Computed values

compound, system, functional, remark, free energy of the product complex with respect to the isolated reactants at 25 °C [kJ/mol]
H3O⁺-assisted cleavage of the Zr–O bond by HF in water for the Zr(OH)F2-OZr(OH)3 cluster model of ZrO2, "3 further explicit waters, etchant at 1 mol/L, its parts already together, a path on which the metal first binds the new group", ωB97M-V/C-PCM//B3LYP-D4, "this method missed its lab check; includes the metal's uptake of water; the metal may hold too few waters; forms with a further bridge, which can be much lower, were left out", -218.1